Computed values

PET-OMAD-S (machine-learned potential) run on TaB2 (P6/mmm, hexagonal), constrained to the VB2 lattice finished: lowest zone-center optical phonon frequency (negative if imaginary) = 540.0 cm-1
PBE run on Ti2LaNaO6 (Fm-3m, cubic) finished: lowest zone-center optical phonon frequency (negative if imaginary) = -176.2 cm-1, average ε∞ = 6.594, static refractive index n(0) averaged over directions = 2.568, Δn (ne − no) = 0.000
MACE-MPA-0 (machine-learned potential) run on CeB5C (P4mm, tetragonal) finished: lowest zone-center optical phonon frequency (negative if imaginary) = 190.4 cm-1
PET-OMat-S (machine-learned potential) run on ordered NbAs0.25P0.75 (C2, monoclinic) finished: lowest zone-center optical phonon frequency (negative if imaginary) = 144.2 cm-1
PBEsol run on ordered HgSe0.5Te0.5 (P3m1, trigonal) finished: lowest zone-center optical phonon frequency (negative if imaginary) = 18.06 cm-1
SevenNet-0 (machine-learned potential) run on Hf2PbCaO6 (Amm2, orthorhombic) finished: lowest zone-center optical phonon frequency (negative if imaginary) = 44.49 cm-1
PBE+D3(BJ) run on romarchite (SnO), (001) plane strained biaxially by +3.6%, remaining dimensions unchanged finished: lowest zone-center optical phonon frequency (negative if imaginary) = 98.49 cm-1
PBEsol run on InScY2N4 (P2/m, monoclinic), (010) plane strained biaxially by -1.5%, remaining dimensions unchanged finished: lowest zone-center optical phonon frequency (negative if imaginary) = 116.4 cm-1
LDA run on CuAu-ordered Ga0.5Al0.5N (P-4m2, tetragonal) finished: lowest zone-center optical phonon frequency (negative if imaginary) = 253.8 cm-1
GFN1-xTB (tight binding) run on ordered In0.5Ga0.5P (P3m1, trigonal), (0001) plane strained biaxially by -4.5%, remaining dimensions unchanged finished: lowest zone-center optical phonon frequency (negative if imaginary) = 25.37 cm-1
PBE run on VTaC2 (P4/mmm) finished: lowest zone-center optical phonon frequency (negative if imaginary) = 196.9 cm-1
MACE-MPA-0+D3(BJ) (machine-learned potential) run on BiAsSTe2 (R3m, rhombohedral) finished: lowest zone-center optical phonon frequency (negative if imaginary) = 41.13 cm-1
PET-OMAD-S (machine-learned potential) run on Al3GaO6 (Cm), +3% biaxial strain in the (010) plane finished: lowest zone-center optical phonon frequency (negative if imaginary) = 148.5 cm-1
PBEsol run on rutile RuO2, uniaxial strain ε = -1% along [001] finished: lowest zone-center optical phonon frequency (negative if imaginary) = 174.9 cm-1
MACE-MPA-0 (machine-learned potential) run on SnCd2GeO6 (R3, rhombohedral) finished: lowest zone-center optical phonon frequency (negative if imaginary) = 78.79 cm-1
r²SCAN run on ordered Ga0.5Al0.5P (P3m1, trigonal), -3% uniaxial deformation along [11-20], cell otherwise fixed finished: lowest zone-center optical phonon frequency (negative if imaginary) = 93.29 cm-1, average ε∞ = 8.280, static refractive index n(0) averaged over directions = 2.877
PBEsol run on GeSi3 (R3m), +3% biaxial strain in the (0001) plane, other dimensions held finished: lowest zone-center optical phonon frequency (negative if imaginary) = 92.90 cm-1
LDA run on Ba2ScTaO6 (P4/mmm) finished: lowest zone-center optical phonon frequency (negative if imaginary) = 39.04 cm-1
MACE-MPA-0 (machine-learned potential) run on IrCaBaO4 (I4mm, tetragonal) finished: lowest zone-center optical phonon frequency (negative if imaginary) = -36.19 cm-1
PBEsol run on Ba2TiSnO6 (P4/mmm), on the lattice of Pb2TiSnO6 finished: lowest zone-center optical phonon frequency (negative if imaginary) = -164.3 cm-1, average ε∞ = 5.456
EAM (force field) run on AlCoTa (Cmmm, orthorhombic) (remark: doubtful: it relaxed to a cell whose proportions differ from the given one's by over 8%) finished: lowest zone-center optical phonon frequency (negative if imaginary) = 101.3 cm-1
SevenNet-l3i5 (machine-learned potential) run on TiPdSi2 (Pmc21) (remark: doubtful: it relaxed to a cell whose proportions differ from the given one's by over 8%) finished: lowest zone-center optical phonon frequency (negative if imaginary) = 69.56 cm-1
PBEsol run on CaPbO2 (P-6m2, hexagonal) finished: lowest zone-center optical phonon frequency (negative if imaginary) = 92.30 cm-1, average ε∞ = 6.515
MACE-MPA-0 (machine-learned potential) run on ZnHgSeTe (R3m, rhombohedral), constrained to the CdZnSeTe lattice finished: lowest zone-center optical phonon frequency (negative if imaginary) = 26.78 cm-1
SevenNet-l3i5 (machine-learned potential) run on InNiAg2Au (R3m, rhombohedral) finished: lowest zone-center optical phonon frequency (negative if imaginary) = 38.84 cm-1
PET-OMat-S (machine-learned potential) run on Bi2Te2S, 2D form, uniaxially strained by +1.2% along a shortest lattice vector finished: lowest zone-center optical phonon frequency (negative if imaginary) = 33.89 cm-1
PBEsol run on MgSi2 (P-3m1) finished: lowest zone-center optical phonon frequency (negative if imaginary) = 130.4 cm-1
PBE run on TiSiC2 (P3m1, trigonal), (0001) plane strained biaxially by +3.6%, remaining dimensions unchanged finished: lowest zone-center optical phonon frequency (negative if imaginary) = 60.06 cm-1, average ε∞ = 12.67, static refractive index n(0) averaged over directions = 3.560
MACE-MPA-0 (machine-learned potential) run on SnHfSrPbO6 (Pmmm, orthorhombic), external pressure of 9 GPa finished: lowest zone-center optical phonon frequency (negative if imaginary) = -163.7 cm-1
PBEsol run on wurtzite InSb (P63mc) finished: lowest zone-center optical phonon frequency (negative if imaginary) = 27.95 cm-1
LDA run on Cd2Hg2S3Se (P3m1, trigonal) finished: lowest zone-center optical phonon frequency (negative if imaginary) = 21.95 cm-1
PET-MAD-S 1.6+D3(BJ) (machine-learned potential) run on Zn2NCl (P3m1, trigonal) finished: lowest zone-center optical phonon frequency (negative if imaginary) = 79.08 cm-1